DFT results

| Compound | Space group | Theory | net spin moment [μB per atom] |
|---|---|---|---|
| Bi2GeS4 | R-3m | HSE06+D3 | 0.00 |
| Gd3Ni6Al2 | Im-3m | r2SCAN meta-GGA | 2.04 |